{"formula": "orthorhombic Pd8CuGa2", "sg": "Immm, orthorhombic", "xc": "r²SCAN", "colour CIELAB (L*)": 82, "colour CIELAB (a*)": 0.00, "colour CIELAB (b*)": 4, "colour CIELAB (C*)": 4}